aqueous cleavage of the Si-O bond of Si(CH(CH3)2)(OH)2-OSiH3 (a cluster model of a low-k film or a silane's monolayer) by HF, explicit solvation by 3 further H2O, 1 mol dm⁻³ etchant, by an associative mechanism by ωB97M-V/C-PCM//B3LYP-D4 (remark: this method missed its lab check) -> Gibbs energy barrier at 25 °C (largest rise from the reactants or any minimum reached first) 73.5 kJ/mol, log10 of the Eyring rate per bond in s⁻¹ (25 °C, 1 mol/L of etchant) -0.1
aqueous-phase rupture of the In–O linkage in In(OH)₂(H₂O)-OIn(OH)₂(H₂O), a cluster mimicking In₂O₃, by HF₂⁻ in the presence of NH₄⁺, 1 M preassembled etchant plus 3 more explicit water molecules, initial binding of the incoming ligand at the metal, not the lowest channel identified by LC-ωPBE-D3(BJ)/SMD//B3LYP-D4 (remark: this method missed its lab check; the metal has fewer neighbors than in many solids, so may react far more easily than its film; the metal may hold too few waters; ωB97M-V's barriers on metals are below measured ones; forms with a further bridge, which can be much lower, were left out) -> Gibbs energy barrier at 25 °C (largest rise from the reactants or any minimum reached first) 47.8 kJ/mol
Ge-Si bond oxidation in an aqueous medium with H₂O₂ as the oxidizing agent (SiGe represented by a Ge(SiH₃)(OH)₂-SiH₃ cluster), no further explicit waters, etchant at 1 mol/L, one-step oxidation by PBE0-D3(BJ)/SMD//B3LYP-D4 (remark: this method missed its lab check; B3LYP-D4 and ωB97M-V disagree, so the saddle may be misplaced; a lower path may exist; ωB97M-V's barriers for Ge and SiGe are far above those from measured etch rates) -> Gibbs energy barrier at 25 °C (largest rise from the reactants or any minimum reached first) 133.0 kJ/mol, log10 of the Eyring rate per bond in s⁻¹ (25 °C, 1 mol/L of etchant) -10.5
aqueous Si-O scission with OH⁻ as the etching species (Si(OH)₂F-OSi(OH)₃ cluster for SiO₂), explicit solvation by 3 further H2O, 1 mol dm⁻³ etchant, by an associative mechanism by ωB97M-V/C-PCM//B3LYP-D4 (remark: this method missed its lab check) -> Gibbs energy barrier at 25 °C (largest rise from the reactants or any minimum reached first) 44.3 kJ/mol, log10 of the Eyring rate per bond in s⁻¹ (25 °C, 1 mol/L of etchant) 5.0
H₃PO₄-mediated Ga–P bond scission in the GaP model cluster GaCl₂(H₂O)-PH₂ in water, 3 addl. explicit H2O, 1 M etchant, alt. path (not lowest found), ligand association at the metal first by ωB97M-V/C-PCM//B3LYP-D4 (remark: this method missed its lab check; the metal has fewer neighbors than in many solids, so may react far more easily than its film; the metal may hold too few waters; ωB97M-V's barriers on metals are below measured ones) -> Gibbs energy barrier at 25 °C (largest rise from the reactants or any minimum reached first) 52.6 kJ/mol
H₃PO₄-induced splitting of the Si–N bond in a water-solvated silicon nitride cluster (Si(OH)₃-NH₂), explicit solvation by 2 further H2O, 1 mol dm⁻³ etchant, by an associative mechanism by LC-ωPBE-D3(BJ)/SMD//B3LYP-D4 (remark: this method missed its lab check; ωB97M-V's Si-N barriers are far below those from measured etch rates) -> Gibbs energy barrier at 25 °C (largest rise from the reactants or any minimum reached first) 31.6 kJ/mol, log10 of the Eyring rate per bond in s⁻¹ (25 °C, 1 mol/L of etchant) 7.3
aqueous cleavage of the Si-Si bond of Si(SiH3)(CH3)(OH)-SiH3 (a cluster model of silicon with carbon) by HF, extra explicit waters: 3, etchant: 1 M, mechanism: direct (no adduct), path: alternative to the lowest found by ωB97M-V/SMD//B3LYP-D4 (remark: this method missed its lab check) -> Gibbs energy barrier at 25 °C (largest rise from the reactants or any minimum reached first) 89.2 kJ/mol
aqueous oxidation of the Si-Si bond of SiH2-SiH2 in the ring SiH2(SiH2)3 (a cluster model of amorphous silicon) by HO2⁻, explicit solvation by 3 extra H2O, etchant conc. 1 M, nonconcerted oxidation, alternate mechanism to the lowest found by r²SCAN-D4/SMD//B3LYP-D4 (remark: this method missed its lab check) -> Gibbs energy barrier at 25 °C (largest rise from the reactants or any minimum reached first) 23.1 kJ/mol
F⁻ attack on a Sc(OH)₂(H₂O)-OSc(OH)₂(H₂O) cluster representing Sc₂O₃ with Sc–O bond rupture in aqueous medium, 3 addl. explicit H2O, 1 M etchant, alt. path (not lowest found), ligand association at the metal first by LC-ωPBE-D3(BJ)/SMD//B3LYP-D4 (remark: this method missed its lab check; the metal has fewer neighbors than in many solids, so may react far more easily than its film; the metal may hold too few waters; ωB97M-V's barriers on metals are below measured ones; forms with a further bridge, which can be much lower, were left out) -> Gibbs energy barrier at 25 °C (largest rise from the reactants or any minimum reached first) 48.2 kJ/mol
reaction of H₃O⁺(aq) with the low-k SiOCH model cluster Si(CH₃)₃-OSiH₃ that hydrolyzes the Si–O bond, with 3 extra water molecules treated explicitly, 1 mol L⁻¹ etchant, direct pathway involving no adduct by LC-ωPBE-D3(BJ)/SMD//B3LYP-D4 (remark: this method missed its lab check; probably too high, as the hydronium must stay beside the bond) -> Gibbs energy barrier at 25 °C (largest rise from the reactants or any minimum reached first) 96.4 kJ/mol, log10 of the Eyring rate per bond in s⁻¹ (25 °C, 1 mol/L of etchant) -4.1
aqueous cleavage of the Si-H bond of Si(OH)-H on an edge of a ten-atom cage cut from silicon and capped with H, as on a (100) face (a cluster model of silicon) by HF2⁻, explicit solvation by 3 further H2O, 1 mol dm⁻³ etchant, by an associative mechanism by ωB97M-V/C-PCM//B3LYP-D4 (remark: this method missed its lab check) -> Gibbs energy barrier at 25 °C (largest rise from the reactants or any minimum reached first) 87.1 kJ/mol, log10 of the Eyring rate per bond in s⁻¹ (25 °C, 1 mol/L of etchant) -2.5
Si–O bond cleavage in Si(OSiH₃)₃-OH (a cluster model of SiO₂) by aqueous F⁻ in the presence of NH₄⁺, associative route in 1 M pre-associated etchant with 3 extra explicit solvent waters by LC-ωPBE-D3(BJ)/SMD//B3LYP-D4 (remark: this method missed its lab check) -> Gibbs energy barrier at 25 °C (largest rise from the reactants or any minimum reached first) 75.3 kJ/mol, log10 of the Eyring rate per bond in s⁻¹ (25 °C, 1 mol/L of preassociated etchant) -0.4
the aqueous cleavage of the Si-N bond of Si(NHSiH3)(OSiH3)(OH)-NHSiH3 (a cluster model of silicon oxynitride) by F⁻, 3 further explicit waters, etchant at 1 mol/L, associative path by ωB97M-V/C-PCM//B3LYP-D4 (remark: this method missed its lab check; ωB97M-V's Si-N barriers are far below those from measured etch rates) -> Gibbs energy barrier at 25 °C (largest rise from the reactants or any minimum reached first) 63.1 kJ/mol, log10 of the Eyring rate per bond in s⁻¹ (25 °C, 1 mol/L of etchant) 1.7
Si–Si bond cleavage in the silicon cluster model Si(SiH₃)(OH)₂-SiH₃ by HF and H₃O⁺ in aqueous solution, associative route in 1 M pre-associated etchant with 3 extra explicit solvent waters by LC-ωPBE-D3(BJ)/SMD//B3LYP-D4 (remark: this method missed its lab check) -> Gibbs energy barrier at 25 °C (largest rise from the reactants or any minimum reached first) 111.2 kJ/mol, log10 of the Eyring rate per bond in s⁻¹ (25 °C, 1 mol/L of preassociated etchant) -6.7
aqueous cleavage of the Si-N bond of Si(SiH3)(NH2)2-NHSiH3 (a cluster model of silicon-rich nitride) by F⁻, explicit solvation by 3 further H2O, 1 mol dm⁻³ etchant, by an associative mechanism by ωB97M-V/C-PCM//B3LYP-D4 (remark: this method missed its lab check; the vibrations don't confirm a saddle; ωB97M-V's Si-N barriers are far below those from measured etch rates) -> Gibbs energy barrier at 25 °C (largest rise from the reactants or any minimum reached first) 83.8 kJ/mol, log10 of the Eyring rate per bond in s⁻¹ (25 °C, 1 mol/L of etchant) -1.9
F⁻ attack on an Al(OH)F(H₂O)-OAl(OH)₂(H₂O) cluster representing Al₂O₃ with Al–O bond rupture in aqueous medium, 3 extra explicit H2O, [etchant] = 1 M, incoming ligand coordinates to the metal first by PBE0-D3(BJ)/SMD//B3LYP-D4 (remark: this method missed its lab check; the metal has fewer neighbors than in many solids, so may react far more easily than its film; the metal may hold too few waters; ωB97M-V's barriers on metals are below measured ones; forms with a further bridge, which can be much lower, were left out) -> Gibbs energy barrier at 25 °C (largest rise from the reactants or any minimum reached first) 28.2 kJ/mol, log10 of the Eyring rate per bond in s⁻¹ (25 °C, 1 mol/L of etchant) 7.9